In3Al4P6As [Cm], neutral V_In (site 3 of 3), 42 atoms/cell; TASK (remark: doubtful: the moment doesn't fit the electron count, so bands are partly filled on this k-mesh); cell spin magnetic moment 2 μ_B; largest local spin magnetic moment μ_spin 0.370 μ_B
MgLa2Co2(010) surface [Immm], 8.6-Å-thick slab; r2SCAN+rVV10; work function Φ 3.36 eV